- Y3As2Te [I4/mmm], (001) surface: r²SCAN surface energy per unit area 0.53 J m-2
- luzonite Ga3AlAs4 [P-43m]: HSE06 calculated bandgap 1.61 eV; vs measured: Ga0.75Al0.25As (alloy, F-43m): band gap 1.81 eV (film, 300 K, direct, reflectivity)